r2SCAN predicts that AlMo4N5 (Cmcm) has an enthalpy of formation of -0.46 eV atom⁻¹.
r2SCAN+DMFT at 600 K with a fixed double counting, paramagnetic gives CaCoC (P4₂/mmc, No. 131) (double counting: fixed, bands: r2scan, kelvin: 600) a DMFT gap in the paramagnetic phase of 0.0 eV, a largest long-lived local moment along one axis in paramagnetic DMFT of 0.84 μ_B and a largest equal-time local moment ⟨m_z²⟩^(1/2) from dynamical mean-field theory (DMFT) of 1.50 μ_B.
G0W0 with the Bethe-Salpeter equation (from r2SCAN) gives cascandite (CaScSi₃O₈(OH)) a calculated Eg^opt (G0W0+BSE) of 7.22 eV, a lowest G₀W₀-BSE excitation energy at Q = 0 of 7.22 eV and a calculated excitonic binding energy entering the optical bandgap of 1.72 eV.
AMSET (on r2SCAN's bands) predicts that MgSnAsP (I2₁2₁2₁, No. 24) (light: sun, lifetime: 1, gap: HSE06, bands: semilocal) has an electron mobility μn in the solar cell of 1099.9 cm²/Vs and a hole mobility (μh) of the cell's absorber of 108.9 cm²/Vs.
HSEsol gives PdTiO4 (Cmmm) a calculated E_gap of 1.28 eV.
r2SCAN+rVV10 predicts that CrMnAsF (P4/nmm, No. 129) has a cell volume per atom of 14.3 Å^3/atom.
r2SCAN gives Ni2NbSn (Cmcm) (no spin) an enthalpy of formation of -0.17 eV atom⁻¹.
r2SCAN predicts that Th₁₄Hf₇TiO₄₄ (P1, No. 1) has an enthalpy of formation of -4.00 eV atom⁻¹.